Simulation summary

crystal, symmetry, case, theory, density of states within about 0.4 eV of the Fermi energy [states/eV per atom]
LaCo₃CuC, "P6/mmm, hexagonal", -, r2SCAN+SOC, 0.713
Sc₄C₂F₃, -, "boron on the carbon site in a sheet, 1 out of 8", PBEsol, 0.264